Calculated properties

Crystal & System & Method & Remark & Lower limit of log10 of the uptake rate on Mo(110) over that on hydroxylated SiC at 250 °C & Lower limit of log10 of the uptake rate on Mo(110) over that on hydroxylated SiC at 400 °C & Lower limit of log10 of the uptake rate on Mo(110) over that on hydroxylated SiC at 550 °C & Upper-bound estimate of the decadic logarithm of the uptake-rate ratio of Mo(110) to hydroxylated SiC at 250 °C & Upper-bound estimate of the decadic logarithm of the uptake-rate ratio of Mo(110) to hydroxylated SiC at 400 °C & Upper-bound estimate of the decadic logarithm of the uptake-rate ratio of Mo(110) to hydroxylated SiC at 550 °C \\
\hline
bare Mo(110) versus 4H-SiC(0001), with one OH on each top Si atom & initial uptake of MoO2Cl2 after the inhibitor aniline (100 Pa; a full layer wherever it stays), precursor pressure of 10 Pa & transition-state theory on optB88-vdW//r2SCAN+rVV10 (no better than guessing on published processes) & r2SCAN+rVV10 missed its lab check on sticking probabilities; first steps on ideal surfaces, not a film's selectivity; the limits are for a further step that takes 1 s or no time; this approach missed its lab check on selectivity; uptake on Mo(110) may be too high; uptake on hydroxylated SiC is rough & -2.2 & -1.5 & -1.1 & 7.3 & 5.9 & 5.0 \\